Task: estimate the HSE06@PBE result for a (010) slab of zinc germanium nitride [P2₁/c] (9.6 Å film).
Answer: CBM depth below vacuum 3.92 eV

Task: estimate the PBE result for the (001) surface of β-ZrSi [Cmcm] (9.4 Å film).
Answer: work function 3.63 eV

Task: estimate the HSE06@PBE result for a (010) slab of indium gallium aluminum phosphide (In₂GaAl₂P₅) [Cm] (7.9 Å film).
Answer: CBM depth below vacuum 3.84 eV

Q: What does HSE06@PBE give for an atomically thin sheet of CdBiO₂Cl [P2₁/m] (1 layer)?
A: The valence band maximum below the vacuum level is 7.79 eV.